Calculated properties

* SiMe3(NMe2) adsorbed on Si(110), with one H on each top Si atom, coverage 0.80 per nm², intact: r2SCAN+rVV10 closest nonbonded H···H contact between adsorbate and surface 2.29 angstrom
* BuSH adsorbed on TiN(111), with a full layer of NH in the places of the next N, coverage 1.08 per nm², intact: r2SCAN+rVV10 (remark: an idealized termination) closest nonbonded H···H contact between adsorbate and surface 1.96 angstrom
* SiMe4 adsorbed on α-cristobalite SiO2(101) with 2.4 OSiMe3 and 2.4 OH per nm², coverage 0.61 per nm², intact: r2SCAN+rVV10 (remark: distant slab atoms move, so it may depend on the cell's size; one of several forms of this termination) closest nonbonded H···H contact between adsorbate and surface 2.23 angstrom
* Ge2H6 adsorbed on hydroxylated α-Al2O3(0001), with 15.3 bridging OH per nm², coverage 0.73 per nm², intact: r2SCAN+rVV10 closest nonbonded H···H contact between adsorbate and surface 2.03 angstrom, largest Ge-H bond length change, adsorbed minus free molecule 0.005 angstrom, largest Ge-Ge bond length change, adsorbed minus free molecule 0.003 angstrom
* B$_2$H$_6$ adsorbed on β-Si$_3$N$_4$(0001) carrying 6.0 F atoms and 6.0 NH groups per square nanometre, coverage 0.67 per nm², intact: r2SCAN+rVV10 closest nonbonded H···H contact between adsorbate and surface 2.22 angstrom, largest B-H bond length change, adsorbed minus free molecule 0.005 angstrom
* HNEt2 adsorbed on Si0.5Ge0.5(100)-(2×1), with one H on each dimer atom, coverage 0.82 per nm², intact: r2SCAN+rVV10 (remark: one random arrangement of the alloy) closest nonbonded H···H contact between adsorbate and surface 2.18 angstrom
* Si$_2$H$_6$ on 4H-SiC(0001) terminated by one OH group per surface Si atom, coverage 1.02 per nm², intact: r2SCAN+rVV10 (remark: an idealized termination) closest nonbonded H···H contact between adsorbate and surface 2.22 angstrom, largest Si-Si bond length change, adsorbed minus free molecule 0.012 angstrom, largest Si-H bond length change, adsorbed minus free molecule -0.001 angstrom
* (2,4-dimethylpentadienyl)(ethylcyclopentadienyl)ruthenium adsorbed on diamond(100)-(2×1), with one H on each dimer atom, coverage 0.99 per nm², intact: r2SCAN+rVV10 closest nonbonded H···H contact between adsorbate and surface 2.03 angstrom, largest Ru-C bond length change, adsorbed minus free molecule 0.071 angstrom, largest C-C bond length change, adsorbed minus free molecule -0.012 angstrom
* SiHMe3 adsorbed on amorphous InGaZnO4 with 6.9 OH per nm², coverage 0.86 per nm², intact: r2SCAN+rVV10 (remark: one small patch, and a learned potential made the glass; the surface is metastable, as it has a lower form) closest nonbonded H···H contact between adsorbate and surface 2.01 angstrom, largest Si-H bond length change, adsorbed minus free molecule 0.010 angstrom
* atomic H adsorbed on AlN(10-10), with one OH on each top Al and one H on each top N, coverage 1.08 per nm²: r2SCAN+rVV10 (remark: the surface is metastable, as it has a lower form) closest nonbonded H···H contact between adsorbate and surface 2.33 angstrom